First-principles data

We ran transition-state theory on r2SCAN+rVV10 on MoO2Cl2 adsorbed on a full inhibitor layer of CF3COOH (bound by CF3COOH + OH* → C2O2F3* + H2O; 3.6 per nm²) on amorphous Al2O3 surface with an OH density of 7.2 nm⁻² (surface cell area 1.11 nm²) (remark: not checked against measurements; one patch of a glass that a learned potential made; the slab has a lower form; with estimated vibrations) and found that its Arrhenius activation energy of molecular desorption (400 °C) is 0.77 eV, its log10 of the prefactor of molecular desorption in s⁻¹ (400 °C) is 17.7, its log10 of the rate constant of molecular desorption in s⁻¹ (250 °C) is 10.3, its log10 of the rate constant of molecular desorption in s⁻¹ (400 °C) is 12.0 and its log10 of the rate constant of molecular desorption in s⁻¹ (550 °C) is 13.0. When GeH4 adsorbed on clean Si0.5Ge0.5(100)-p(2×2) with buckled dimers (surface cell area 1.22 nm²) is calculated with transition-state theory on r2SCAN+rVV10 (remark: not checked against measurements; one random arrangement of the alloy), the Arrhenius activation energy of molecular desorption (250 °C) is 0.40 eV, the log10 of the prefactor of molecular desorption in s⁻¹ (250 °C) is 14.8, the log10 of the rate constant of molecular desorption in s⁻¹ (150 °C) is 10.0, the log10 of the rate constant of molecular desorption in s⁻¹ (250 °C) is 11.0, the log10 of the rate constant of molecular desorption in s⁻¹ (350 °C) is 11.6 and the log10 of the rate constant of molecular desorption in s⁻¹ (450 °C) is 12.0. When tetrakis(dimethylamido)hafnium adsorbed on a full inhibitor layer of butyl(dimethylamino)dimethylsilane (bound by SiMe2(nBu)(NMe2) + H* → SiC6H15* + C2H7N; 2.1 per nm²), less one molecule per cell, on amorphous SiO2 surface with an OH density of 4.1 nm⁻² (surface cell area 1.45 nm²) is calculated with transition-state theory on HSE06-D3(BJ)//r2SCAN+rVV10 (remark: not checked against measurements; one patch of a glass that a learned potential made; the slab has a lower form; with estimated vibrations), the Arrhenius activation energy of molecular desorption (250 °C) is 1.09 eV, the log10 of the rate constant of molecular desorption in s⁻¹ (150 °C) is 6.1, the log10 of the rate constant of molecular desorption in s⁻¹ (250 °C) is 8.6 and the log10 of the rate constant of molecular desorption in s⁻¹ (350 °C) is 10.3. We ran transition-state theory on r2SCAN+rVV10 on tetrakis(dimethylamido)hafnium adsorbed on a full inhibitor layer of (dimethylamino)dimethyl(octyl)silane (bound by SiMe2(nOct)(NMe2) → SiC12H28N* + ½ H2; 1.3 per nm²) on clean (111) facet of Cu (surface cell area 1.48 nm²) (remark: not checked against measurements; with estimated vibrations) and found that its Arrhenius activation energy of molecular desorption (250 °C) is 0.64 eV, its log10 of the prefactor of molecular desorption in s⁻¹ (250 °C) is 19.1, its log10 of the rate constant of molecular desorption in s⁻¹ (150 °C) is 11.4 and its log10 of the rate constant of molecular desorption in s⁻¹ (250 °C) is 12.9. We ran transition-state theory on HSE06-D3(BJ)//r2SCAN+rVV10 on tricarbonyl(trimethylenemethane)ruthenium adsorbed on a full inhibitor layer of acetic acid (bound by AcOH + NH2* → C2H3O2* + NH3; 4.3 per nm²), less one molecule per cell, on a-Si3N4 slab terminated by NH2 (4.3 nm⁻²) and NH (4.3 nm⁻²) (surface cell area 1.16 nm²) (remark: not checked against measurements; one patch of a glass that a learned potential made; the slab has a lower form; with estimated vibrations) and found that its Arrhenius activation energy of molecular desorption (250 °C) is 0.55 eV, its log10 of the rate constant of molecular desorption in s⁻¹ (150 °C) is 11.0, its log10 of the rate constant of molecular desorption in s⁻¹ (250 °C) is 12.3 and its log10 of the rate constant of molecular desorption in s⁻¹ (350 °C) is 13.1. We ran transition-state theory on optB88-vdW//r2SCAN+rVV10 on (cyclopentadienyl)tris(dimethylamido)hafnium adsorbed on a full inhibitor layer of 1,2,4-triazole (bound by triazole → C2H3N3*; 2.7 per nm²), less one molecule per cell, on clean (110) facet of W (surface cell area 1.48 nm²) (remark: not checked against measurements; with estimated vibrations) and found that its Arrhenius activation energy of molecular desorption (250 °C) is 2.16 eV, its log10 of the rate constant of molecular desorption in s⁻¹ (150 °C) is -1.7, its log10 of the rate constant of molecular desorption in s⁻¹ (250 °C) is 3.2 and its log10 of the rate constant of molecular desorption in s⁻¹ (350 °C) is 6.5. When hexanethiol adsorbed on bare Ru(0001) (1.01 nm² cell) is calculated with transition-state theory on optB88-vdW//r2SCAN+rVV10 (remark: not checked against measurements), the Arrhenius activation energy of molecular desorption (250 °C) is 1.92 eV, the log10 of the rate constant of molecular desorption in s⁻¹ (150 °C) is -4.2, the log10 of the rate constant of molecular desorption in s⁻¹ (250 °C) is 0.2, the log10 of the rate constant of molecular desorption in s⁻¹ (350 °C) is 3.2 and the log10 of the rate constant of molecular desorption in s⁻¹ (450 °C) is 5.3. We ran transition-state theory on optB88-vdW//r2SCAN+rVV10 on Mo(C6H6)2 adsorbed on a full inhibitor layer of butanethiol (bound by BuSH → C4H9S* + ½ H2; 5.9 per nm²), less one molecule per cell, on clean (110) facet of Mo (surface cell area 1.54 nm²) (remark: not checked against measurements; a structure isn't fully relaxed; with estimated vibrations) and found that its Arrhenius activation energy of molecular desorption (250 °C) is 0.64 eV, its log10 of the rate constant of molecular desorption in s⁻¹ (150 °C) is 8.8, its log10 of the rate constant of molecular desorption in s⁻¹ (250 °C) is 10.3 and its log10 of the rate constant of molecular desorption in s⁻¹ (350 °C) is 11.2. When methoxo(methyl)bis(methylcyclopentadienyl)hafnium adsorbed on a full inhibitor layer of aniline (bound by aniline + OH* → C6H6N* + H2O; 4.2 per nm²), less one molecule per cell, on amorphous HfO2 surface with an OH density of 6.7 nm⁻² (surface cell area 1.19 nm²) is calculated with transition-state theory on ωB97M-V//r2SCAN+rVV10 (remark: not checked against measurements; one patch of a glass that a learned potential made; with estimated vibrations), the Arrhenius activation energy of molecular desorption (250 °C) is 1.00 eV, the log10 of the rate constant of molecular desorption in s⁻¹ (150 °C) is 6.8, the log10 of the rate constant of molecular desorption in s⁻¹ (250 °C) is 9.1 and the log10 of the rate constant of molecular desorption in s⁻¹ (350 °C) is 10.6. We ran transition-state theory on HSE06-D3(BJ)//r2SCAN+rVV10 on TiCl4 adsorbed on amorphous TiO2 surface with an OH density of 4.1 nm⁻² (surface cell area 1.46 nm²) (remark: not checked against measurements; one patch of a glass that a learned potential made; the adsorbed molecule has a nearly broken bond) and found that its Arrhenius activation energy of molecular desorption (250 °C) is 1.68 eV, its log10 of the rate constant of molecular desorption in s⁻¹ (150 °C) is -2.4, its log10 of the rate constant of molecular desorption in s⁻¹ (250 °C) is 1.4, its log10 of the rate constant of molecular desorption in s⁻¹ (350 °C) is 4.0 and its log10 of the rate constant of molecular desorption in s⁻¹ (450 °C) is 5.8. When bis(ethylcyclopentadienyl)ruthenium adsorbed on a full inhibitor layer of (dimethylamino)trimethylsilane (bound by SiMe3(NMe2) + H* → SiC3H9* + C2H7N; 3.9 per nm²) on amorphous Ta2O5 surface with an OH density of 4.7 nm⁻² (surface cell area 1.27 nm²) is calculated with transition-state theory on r2SCAN+rVV10 (remark: not checked against measurements; crowded by its periodic images; one patch of a glass that a learned potential made; the slab has a lower form; with estimated vibrations), the Arrhenius activation energy of molecular desorption (250 °C) is 0.67 eV, the log10 of the prefactor of molecular desorption in s⁻¹ (250 °C) is 18.2, the log10 of the rate constant of molecular desorption in s⁻¹ (150 °C) is 10.2, the log10 of the rate constant of molecular desorption in s⁻¹ (250 °C) is 11.8 and the log10 of the rate constant of molecular desorption in s⁻¹ (350 °C) is 12.8. We ran transition-state theory on r2SCAN+rVV10 on MoF6 adsorbed on TiN(111) with a full monolayer of O at the next-layer N lattice sites and 1/3 ML H bonded to O (surface cell area 0.93 nm²) (remark: not checked against measurements; includes a rearrangement of the surface) and found that its Arrhenius activation energy of molecular desorption (250 °C) is 2.03 eV, its log10 of the prefactor of molecular desorption in s⁻¹ (250 °C) is 16.4, its log10 of the rate constant of molecular desorption in s⁻¹ (150 °C) is -7.8, its log10 of the rate constant of molecular desorption in s⁻¹ (250 °C) is -3.1, its log10 of the rate constant of molecular desorption in s⁻¹ (350 °C) is 0.0 and its log10 of the rate constant of molecular desorption in s⁻¹ (450 °C) is 2.2.